Computed values

When cubic In3Lu (space group Pm-3m, #221) (-3.6% biaxial strain in (001), no Poisson relaxation) is calculated with DFT (LDA), the density of states within about 0.2 eV of the Fermi level is 0.423 states/eV per atom.
We ran DFT-PBEsol on monoclinic Ge2SiN4 (space group Cc, #9) and found that its volume is 10.7 Å³/atom.
We ran DFT (LDA) on BaZrAg2Sb4 (space group P4mm) and found that its density of states within about 0.2 eV of the Fermi level is 0.371 states/eV per atom.
When orthorhombic InBN2 (space group Pmm2, #25) is calculated with HSE06@PBE, the calculated smallest direct gap is 1.272 eV.